Calculated properties

According to r2SCAN+rVV10, PH3 adsorbed on bare Rh(111) (coverage 1.01 per nm², intact) (remark: at best metastable, as a reacted form is lower in r2SCAN+rVV10) has a shortest P-Rh bond length between adsorbate and surface of 2.19 Å and a largest Δr(P–H) upon adsorption of -0.006 Å.
At the rev-vdW-DF2 level, PH3 on Si-terminated MnP-type RhSi(011), axes b < a < c shows a minimum adsorbate–surface P–Rh distance of 2.32 Å and a maximum P-H bond length within the adsorbate of 1.43 Å.